Computed values

At the r²SCAN+rVV10 level, RbTlInCl3 (space group C2/m) shows a distance to the next valence band of 1.53 eV.
At the r²SCAN+rVV10 level, Ga4SnSe7 (space group Pc) shows a distance to the next valence band of 0.00 eV.
At the r2SCAN meta-GGA level, K3NbO(HF2)F5 (space group C2/c) shows a distance to the next valence band of 0.00 eV.
According to r²SCAN+rVV10, Cs3Dy2YS6 (space group C2/m) has a distance to the next valence band of 0.00 eV.